First-principles data

| Compound | Case | Theory | Remark | Ionisation energy change ΔIE from the bare film (bulk band-edge reference, two-face average) [eV] |
|---|---|---|---|---|
| unsupported (011) nanosheet comprising 8 cationic layers of m-HfO2 (P21/c) | after adsorption of 3 HF per 37 Å² on each of the two surfaces | one-shot HSE06 on r²SCAN+rVV10 orbitals and geometries | not checked against measurements; sensitive to the arrangement of H | 1.46 |
| freestanding (100)-oriented nonpolar Pbcn ZrO2 thin film with a thickness of 6 cation layers | 1 adsorbed H2O per face per 29 Å² surface unit cell, indices based on a 5.0 × 5.6 × 5.2 Å unit cell | one-shot HSE06 on r²SCAN+rVV10 orbitals and geometries | not checked against measurements; the Pbcn crystal isn't quite a minimum; sensitive to the arrangement of H | -0.93 |